According to GGA-PBEsol, Sc3SnC2 (P63/mmc) has a B0 of 101 GPa.
According to r²SCAN, La2Ir3CuZn4 (P-4m2) has a B0 of 120 GPa.
According to GGA-PBEsol, BaYAlO4 (I4mm) has a B0 of 123 GPa.
At the r²SCAN level, BaLa5S8 (I-4) shows a B0 of 70 GPa.